DFT results

Zr₃GeO₈ in I-42m, Sr_Zr defect (8-fold site), 1 in 6 by DFT (LDA) (remark: doubtful: it includes the strain energy of another functional's geometry) => energy of substitution 7.3 eV
Sr₂RhPtN in P4/mmm, O_N defect, 1 in 6 by DFT-r2SCAN => energy of substitution -2.6 eV